First-principles data

Task: estimate the GGA-PBEsol result for a (110)-oriented surface of monoclinic Pb2Ti3O8 (lead titanium oxide) (space group C2/m) (5.3 Å thick layer).
Answer: computed lowest direct bandgap 2.735 eV

Task: estimate the HISS+SOC result for a (100)-oriented surface of orthorhombic ordered Mg0.5Hg0.5Te (space group Pmn2_1) (4.6 Å thick layer).
Answer: computed lowest direct bandgap 2.832 eV

Q: What does HISS give for the (010) surface of YO2 (space group C2/m) (3.7 Å film)?
A: The computed lowest direct bandgap is 4.919 eV.

Task: estimate the HISS result for monoclinic CdZn2Se3 (cadmium zinc selenide) (space group Cc).
Answer: computed lowest direct bandgap 2.383 eV

Q: What does MGGAC give for a two-dimensional structure of rhombohedral SrGe2As2 (space group R-3m) (1-layer)?
A: The computed lowest direct bandgap is 1.675 eV.

Q: What does HSE give for rhombohedral ordered In0.2Ga0.8P0.8As0.2 (space group R3m)?
A: The computed lowest direct bandgap is 1.772 eV.

Q: What does HSEsol give for a (010)-oriented surface of monoclinic LiPoO2Br (space group P2_1/m) (4.1 Å thick layer)?
A: The computed lowest direct bandgap is 3.911 eV.

Task: estimate the GW (G₀W₀@r2SCAN) result for a sheet of HgTeCl (space group P-1) (1 layer).
Answer: computed lowest direct bandgap 3.043 eV

Task: estimate the HSE06+D3 result for a two-dimensional structure of trigonal ordered In0.5Ga0.5Se0.5Te0.5 (space group P3m1) (number of layers: 2).
Answer: computed lowest direct bandgap 0.941 eV

Q: What does r²SCAN give for a (11-20)-oriented surface of rhombohedral Al2Ga2N3P (space group R3m) (6.5 Å thick layer)?
A: The computed lowest direct bandgap is 1.475 eV.

Task: estimate the r2SCAN+D3(BJ) result for a two-dimensional structure of monoclinic ordered In0.5Ga0.5S0.75Se0.25 (space group Cm) (1-layer).
Answer: computed lowest direct bandgap 2.484 eV

Q: What does HSE give for a (100)-oriented surface of tetragonal ordered Mg0.5Cd0.25Zn0.25Se (space group I-42m) (14.8 Å thick layer)?
A: The computed lowest direct bandgap is 1.527 eV.

Task: estimate the HSEsol result for a (010)-oriented surface of monoclinic SnSi6C (space group Cm) (7.3 Å thick layer).
Answer: computed lowest direct bandgap 0.567 eV

Q: What does HISS give for a (110)-oriented surface of orthorhombic YBaNO (space group Pca2_1) (10.9 Å thick layer)?
A: The computed lowest direct bandgap is 2.038 eV.

Q: What does HSE give for a two-dimensional structure of orthorhombic MgSnO2 (magnesium tin oxide) (space group Pmm2) (1-layer)?
A: The computed lowest direct bandgap is 3.234 eV.

Q: What does HSE03 give for the (100) surface of Sr2Sb (space group I4/mmm) (4.9 Å film)?
A: The computed lowest direct bandgap is 0.600 eV.

Q: What does HSE06+D3 give for a two-dimensional structure of monoclinic Sb2STe2 (space group P2/m) (number of layers: 3)?
A: The computed lowest direct bandgap is 0.585 eV.

Q: What does rMS-RPBEl give for ScCuSe2 (space group P3m1)?
A: The computed lowest direct bandgap is 1.495 eV.

Q: What does HSE give for the (110) surface of Cd2OS (space group I-42d) (7.7 Å film)?
A: The computed lowest direct bandgap is 2.087 eV.

Task: estimate the HISS result for a (11-20)-oriented surface of rhombohedral ordered Mg0.4Cd0.6S0.2Se0.8 (space group R3m) (6.3 Å thick layer).
Answer: computed lowest direct bandgap 3.193 eV

Q: What does TASK give for rhombohedral CaZrO3 (calcium zirconium trioxide) (space group R-3)?
A: The computed lowest direct bandgap is 6.238 eV.

Task: estimate the HISS result for the (100) surface of perovskite YGaO3 (space group Pnma) (5.5 Å film).
Answer: computed lowest direct bandgap 4.973 eV

Task: estimate the HISS result for orthorhombic BaTeS3 (space group Pnma).
Answer: computed lowest direct bandgap 3.351 eV

Task: estimate the HSE result for a (11-20)-oriented surface of rhombohedral ordered Mg0.5Cd0.5S0.75Te0.25 (space group R3m) (8.4 Å thick layer).
Answer: computed lowest direct bandgap 2.611 eV